DFT results

formula	space group	system	theory	remark	density of states within about 0.4 eV of the Fermi level [states/eV per atom]
TaNb₅N₆	R32, rhombohedral	bismuth atom occupying a niobium lattice site (site 1 of 3), 5% Bi	DFT (r2SCAN)	-	0.099
TlIn	R3̄m, rhombohedral	cadmium atom occupying a thallium lattice site, 6.25% Cd	DFT (PBE)	-	0.667
δ-WN	P-6m2	C substituting for N, 1 in 18	DFT (r2SCAN)	-	0.480
HfZrS₂Te₂	P3m1, trigonal	iodine atom occupying a tellurium lattice site (next to 3 Hf), 12.5% I	PBE+D3(BJ)	doubtful	0.284
ZrTi₃Mo₄Si₈	C2, monoclinic	neutral titanium-on-molybdenum antisite defect (next to 6 Si), 32-atom cell	DFT (r2SCAN)	-	0.584
TaMoN₂	P3, trigonal	indium atom occupying a molybdenum lattice site (site 2 of 3), 1 in 9	DFT (r2SCAN)	-	0.418
MgRuSn₄	I4/mcm, tetragonal	zinc atom occupying a magnesium lattice site, 1 in 4	BLYP	doubtful	0.248
ordered Ta₀.₅Nb₀.₅N	Imm2, orthorhombic	boron atom occupying a nitrogen lattice site (next to 4 Nb and 2 Ta), 12.5% B	DFT (PBE)	doubtful	0.353